First-principles data

underdense amorphous InGaZnO$_4$ of density 5.53 g/cm³, In atom (bonded to 5 O; 3.71 Å from the defect) at an O vacancy holding two H (charge +2; as one H on metal and a hydroxyl; the missing O was bonded to 4 In; nearest metals In at 2.3 Å, In at 2.3 Å, In at 2.3 Å, In at 2.6 Å and Ga at 3.6 Å) by LAK on r2SCAN geometries (remark: such values missed their lab check, which had only other elements; a learned potential made the glass) → ¹¹⁵In C_Q 224 MHz